Q: What does r2SCAN ΔSCF on HSE06 geometries give for an N atom (bonded to 1 B at 1.51 Å and 2 Si at 1.74 to 1.77 Å; bonded to the added B; 2.8 Å into the amorphous Si4O5N2 from the interface) at a Si dangling bond (backed by two N and one O) with B in place of the Si (charge 0; 4.0 Å into the amorphous Si4O5N2 from the interface) in a stack of Si4O5N2 on (001) silicon (remark: atoms' shifts narrowly missed their lab check; one small model of the interface)?
A: The N 1s CLS vs. mean BE inside defect-free a-Si4O5N2 is 0.09 eV.